Calculated properties

* amorphous InGaZnO4 (a-InGaZnO4), In atom (bonded to 5 O and 1 H; to 6 O without the defect; 2.14 Å from the defect) at an O vacancy holding two H (charge 0; as two H on metals; the missing O was bonded to 3 In and 1 Zn; nearest metals In at 2.1 Å, In at 2.3 Å, Zn at 2.3 Å, In at 2.4 Å and Zn at 2.9 Å): LAK on r2SCAN geometries (remark: such values missed their lab check, which had only other elements; a learned potential made the glass; includes a lasting rearrangement of the glass) quadrupole coupling C_Q of ¹¹⁵In 188 MHz